Calculated properties

crystal & space group & system & theory & remark & result \\
\hline
reaction Ir(EtCp)(chd)* + O* → Ir(cyclo[CH2CHCHCHCHCH])(EtCp)* + OH* on Ir(111) precovered with 7.4 O per nm² & - & 1.61 nm² cell, chd: 1,3-cyclohexadiene & optB88-vdW//rev-vdW-DF2 & the same calculation in rev-vdW-DF2 missed its lab check on clean surfaces' barriers; includes a transfer of charge that depends on the cell, and is probably overstated; an adsorbed state may be short-lived; the barrier may be too high, as the path starts above the reactants' lowest state & activation barrier from the separately adsorbed reactants 0.87 eV \\
lone Rh atom on substrate-free pristine single-layer graphene & - & - & RPBE on r²SCAN+rVV10 geometries & not checked against measurements; assumes that the spin changes freely & barrier to pass through the sheet from where it lands 7.94 eV \\
bixbyite In2O3 & Ia-3 & K migration by the interstitial mechanism, path: the lowest for long-range travel, charge +1 & r2SCAN & a rival form or path lies close; not checked against measurements & lowest principal value of the saddle's elastic dipole less the ground state's orientation average (positive if it expands the crystal) -1.6 eV; middle principal value of the saddle's elastic dipole less the ground state's orientation average (positive if it expands the crystal) 5.7 eV; highest principal value of the saddle's elastic dipole less the ground state's orientation average (positive if it expands the crystal) 6.3 eV \\
isolated neutral Ni–Tc diatomic system & - & lowest-energy spin-unrestricted solution found & scalar-relativistic MP2 & unlike r2SCAN's & net number of unpaired spins (0.6 Å apart) 1 \\
amorphous 2:1:1 indium-gallium-zinc oxide & - & O atom (bonded to 3 In; 2.78 Å from the defect) at an O vacancy (charge 0; the missing O was bonded to 3 In and 1 Zn; nearest metals Zn at 1.7 Å, In at 2.1 Å, In at 2.1 Å, In at 2.6 Å and In at 3.5 Å) & HSE06 on r²SCAN geometries & such values missed their lab check; a learned potential made the glass & quadrupole coupling C_Q of ¹⁷O 6.43 MHz \\
bare α-quartz SiO2(0001), closed by siloxane bridges & - & etch step (*O)4Si + H2O(g) → (*O)3Si(OH) + *OH (H2O breaking the Si-O back bond), 1.44 nm² surface cell & HSE06-D3(BJ)//r²SCAN+rVV10 & not checked against measurements & adsorption energy before reaction (negative if bound) -0.18 eV; reaction energy (from the separated reactants to the product) 1.85 eV; reaction energy (from the separated reactants to the product, at the best site found) 1.64 eV \\
N dangling bond (backed by two Si) near the interface of Si$_{3}$N$_{4}$ on the polar faces of Al$_{0.25}$Ga$_{0.75}$N & - & 5.5 Å into the amorphous Si3N4 from interface 1, the metal face, (0001), of Al0.25Ga0.75N against Si3N4, total charge 0, reaction: N• + H2 → N-H + H & r²SCAN+rVV10 + transition-state theory with a kT/h prefactor & one path at one site in one model; the released atom ends up bonded, not free; not checked against measurements & log10 of the zero-point-corrected reverse rate per second (at 125 °C) 0.1; log10 of the zero-point-corrected reverse rate per second (at 400 °C) 5.6 \\
amorphous In-Ga-Zn oxide (In:Ga:Zn = 5:1:6) & - & O atom (neighbours Ga at 1.85 Å (which has 4 O), Zn at 1.94 Å (4 O), Zn at 1.99 Å (5 O)), defect-free, quenched sample 2, 1 eV broadening, energy scale calibrated to ZnO's measured peak & r²SCAN with a full core hole & such values missed their lab check; a learned potential made the glass & onset of the O K-edge absorption (where the cross-section reaches 0.25 Mb) 532.39 eV; centroid of the O K-edge absorption (over 528 to 548 eV) 538.29 eV; peak energy of the O K-edge absorption (1st of 2 peaks) 534.8 eV; peak energy of the O K-edge absorption (2nd of 2 peaks) 539.1 eV \\
amorphous InGaZnO4 (cooled at 270 K/ps) & - & O atom (neighbours Ga at 1.84 Å (which has 4 O), Zn at 1.98 Å (4 O), Zn at 2.15 Å (4 O), In at 2.20 Å (5 O)), defect-free, quenched sample 2, 1 eV broadening, energy scale calibrated to ZnO's measured peak & r²SCAN with half a core hole & not checked against measurements; a learned potential made the glass & peak cross-section of the O K-edge absorption (1st of 4 peaks) 1.02 Mb; peak cross-section of the O K-edge absorption (2nd of 4 peaks) 1.15 Mb; peak cross-section of the O K-edge absorption (3rd of 4 peaks) 0.64 Mb; peak cross-section of the O K-edge absorption (4th of 4 peaks) 0.47 Mb \\
HF-aided aqueous reaction of water with the SiO$_{2}$ model cluster Si(OH)$_{3}$-OSi(OH)$_{3}$ that breaks the Si–O bond & - & 3 additional explicit H₂O, etchant at 1 mol L⁻¹, alternative pathway (associative) rather than the lowest found & LC-ωPBE-D3(BJ)/SMD//B3LYP-D4 & this method missed its lab check & Gibbs energy barrier at 25 °C (largest rise from the reactants or any minimum reached first) 89.7 kJ/mol \\
reaction SnO(OH)$_{2}$(g) + e⁻ → Sn(OH)$_{2}$⁺(g) + O⁻(g) + e⁻ & - & - & r²SCAN-D4//ωB97X-D3(BJ) & not checked against measurements & thermochemical threshold energy at 0 K 10.31 eV \\
TiSi (titanium monosilicide) & Pnma, orthorhombic & Ti randomly substituted for Si, c = 12.0/100 per lattice site, or 24% relative to Si sites only & PBEsol & the lattice partly rebuilt itself on relaxing; a cell changed shape, which a film might not allow & shortest distance from Si to the nearest Si 2.35 Å; shortest distance from Si to the nearest Ti 2.42 Å; shortest distance from Ti to the nearest Ti 2.42 Å \\
bromellite (beryllia) & - & Li replacing Be (Li$_{\mathrm{Be}}$), lowest-energy configuration for each charge state & HSE06 & not checked against measurements & lowest principal value of the elastic dipole (positive if it expands the crystal) (charge +1, Fermi level at the valence band top) 6.2 eV; middle principal value of the elastic dipole (positive if it expands the crystal) (charge +1, Fermi level at the valence band top) 10.6 eV; highest principal value of the elastic dipole (positive if it expands the crystal) (charge +1, Fermi level at the valence band top) 11.5 eV \\
a-Si$_{3}$N$_{4}$ with 4.3 NH$_{2}$/nm² and 4.3 NH/nm² & - & reaction N-H* + Ru(tmm)(CO)3 → N-Ru(CO)3(tmm·H)* (Ru(tmm)(CO)3 = tricarbonyl(trimethylenemethane)ruthenium), at a gas pressure of 10 Pa, in a 1.16 nm² simulation cell & transition-state theory on HSE06-D3(BJ)//r²SCAN+rVV10 & r2SCAN+rVV10 missed its lab check on sticking probabilities; its edge-sharing tetrahedra may be unusually reactive; one patch of a glass that a learned potential made; the adsorbed and transition states count from slightly different forms of the surface; the reference surface relaxed to a lower form; the saddle may be that of another motion; the slab has a lower form; with estimated vibrations & Arrhenius activation energy of the reaction from the adsorbed state (250 °C) 1.08 eV; log10 of the rate constant of the reaction from the adsorbed state in s⁻¹ (250 °C) 2.2; log10 of the forward rate per site in s⁻¹, ignoring the reverse reaction (250 °C) -4.4 \\
gaseous W(NtBu)(NMe2)⁻ & - & triplet, anion of: (tert-butylimido)(dimethylamido)tungsten & ωB97X-D3(BJ) & a ground state's spin is unsure & zero-point energy 5.630 eV \\
Ru(0001)-(2×2)-O (0.25 ML, hcp sites) & - & reaction Ru(tmm)(CO)3 → C7H5O3Ru* + H* (by C-H scission, on the surface's metal atoms; Ru(tmm)(CO)3 = tricarbonyl(trimethylenemethane)ruthenium), 1.01 nm² supercell & RPBE//r²SCAN+rVV10 & r2SCAN+rVV10 missed its lab check on barriers & activation barrier (from the adsorbed state) 1.24 eV; transition-state energy (relative to the separated reactants) 1.12 eV \\
tetragonal (P42/nmc) Hf0.5Zr0.5O2 with P on 12.5% of the cation sites and compensating vacancies on 3.12% of the cation sites & - & stress-free, one quasi-random Zr14Hf13P4O64 cell & r²SCAN+rVV10 & the tetragonal cell is distorted, and is tetragonal only on average & density 7.382 g/cm³; effective polar phonon frequency 275 cm-1 \\
the gas-phase dissociative electron attachment e⁻ + PCl2(NEt2) → PCl2⁻ + NEt2 & - & - & PBE0-D3(BJ)//ωB97X-D3(BJ) & not checked against measurements & thermochemical threshold energy at 0 K 1.46 eV \\
an extra Al atom in amorphous MgAl2O4 & - & charge +1, mean over cells' lowest sites & r2SCAN & a learned potential made the glass & Bader charge of Al 1.22 e; net spin moment 0 μB \\
trimethylaluminium on clean IrO$_{2}$(110) & - & coverage 0.83 × 10¹⁴ cm⁻², molecular state & rev-vdW-DF2 & the same calculation in r2SCAN+rVV10 missed its lab check; the thin slab distorts; at best metastable, as a reacted form is lower in r2SCAN+rVV10 & adsorption energy (against half a free Al2Me6 molecule) -1.50 eV \\
clean Ge-terminated Si(001)-(2×1) & - & neutral In atom on Si's site, 2.36 nm² surface cell & r²SCAN+rVV10 & includes a rearrangement of the surface & mean length of the In atom's bonds to the host (in the fourth atomic layer (under a dimer row)) 2.61 Å \\
solid Mo(iPr-guan)(C3H7N)Cl3 (C3H7N has SMILES CC(C)[N-2]) & - & molecular crystal, P$\bar{1}$, Z = 2 per primitive cell, hypothetical packing taken from the W analogue, ordered model of a disordered structure & rev-vdW-DF2 & this method missed its lab check on differences between like compounds; this functional's sublimation energies depend on the pseudopotentials & static sublimation energy (no vibrations) 144.5 kJ/mol; sublimation enthalpy at 298 K (estimated as the static energy minus 2RT) 139.6 kJ/mol; energy to separate the crystal into unrelaxed molecules 154.4 kJ/mol; energy change of a free molecule on relaxing from its shape in the crystal -9.9 kJ/mol \\
O diffusion into the Si-terminated NbSi$_{2}$(10$\bar{1}$2) surface & - & weakest-bound atom of a 4.9 atoms/nm² O adlayer (5 per supercell), from its preferred adsorption site to its preferred subsurface site in the top 2.15 Å, others still adsorbed & RPBE + harmonic transition-state theory on rescaled rev-vdW-DF2 geometries and vibrations & not checked against measurements; a lower route may have been missed; the saddle leads to a state with another adatom moved & log10 of the rate constant in s⁻¹ (200 °C) -8.1; log10 of the rate constant in s⁻¹ (300 °C) -4.4; log10 of the rate constant in s⁻¹ (400 °C) -1.8 \\
wurtzite Al0.75Sc0.25N with Y on 8.33% of the cation sites & - & (0001) film at -2% biaxial strain, one quasi-random Al32Sc12Y4N48 cell & PBEsol & the same calculation in r2SCAN+rVV10 missed its lab check & electromechanical coupling kt² 12.3 % \\
gas-phase dissociative electron attachment e⁻ + MoO2Cl(NEt2) → MoO2Cl + NEt2⁻ & - & - & B2GP-PLYP-D3(BJ)//ωB97X-D3(BJ) & not checked against measurements & thermochemical threshold energy at 0 K 3.27 eV \\
the reaction CF2* → CF* + F* on Co(0001) & - & - & harmonic transition-state theory on RPBE//rev-vdW-DF2 & - & log10 of the forward rate constant in s⁻¹ (200 °C) 10.0; log10 of the forward rate constant in s⁻¹ (300 °C) 10.5; log10 of the forward rate constant in s⁻¹ (400 °C) 10.8; log10 of the backward rate constant in s⁻¹ (300 °C, per site at unit coverages) 0.8 \\
CHOH(a) → COH(a) + H(a) on IrAl(110)-Al/Ir & - & - & rev-vdW-DF2 & not checked against measurements & reaction energy (each species adsorbed separately) -0.24 eV \\
wz-AlN:Mg,Zr with 16.7% Mg and 16.7% Zr as percentages of all cation sites & - & (0001) layer biaxially strained by -1%, one Al$_{32}$Mg$_{8}$Zr$_{8}$N$_{48}$ quasirandom cell, no configurational averaging & r²SCAN+rVV10 & - & volume per cation site 22.72 Å³; c/a ratio 1.585; mean internal parameter u 0.3860; mean in-plane stress (positive if tensile) -3.3 GPa \\
gas-phase reaction P(NMe2) → P + NMe2 & - & - & ωB97M(2)//PBE0-D3(BJ) & not checked against measurements & bond dissociation enthalpy at 298 K 282.9 kJ/mol \\
an interstitial O at the 180° domain wall on (010) in polar orthorhombic (Pca21) HfO2 & - & with the tetragonal pattern kept and the polar layers in register, charge -2, defect at (0, 0, 0.5) of the non-polar parent's cell, one defect per 53 Å² of wall, wall moving with oxygen staying in its cation tetrahedron & r²SCAN+rVV10 & not checked against measurements & barrier for the same area of wall without the defect 0.264 eV \\
TiAl (titanium aluminide) & P4/mmm, tetragonal & oxygen atoms inserted at random interstitial positions, N$_{defects}$/N$_{sites}$ = 2.9/100 & PBEsol & - & root-mean-square displacement of the atoms from their lattice sites 0.06 Å; largest principal strain against the perfect crystal at equal volume (in any cell, uncertain by up to 2 points) 0.3 %; mean number of Al neighbors of an interstitial 1.3; mean number of Ti neighbors of an interstitial 4 \\
platinum cluster containing 5 atoms, supported on molybdenum(110) & - & most stable 3D or vertical isomer & r²SCAN+rVV10 & - & shortest Pt-Pt distance within the cluster 2.59 Å; shortest distance to a surface Mo atom 2.46 Å; net Bader charge on the cluster -2.84 e; net Hirshfeld spin moment on the cluster 0.0 μB; adhesion energy against the free cluster frozen in this shape (positive if bound) 18.04 eV \\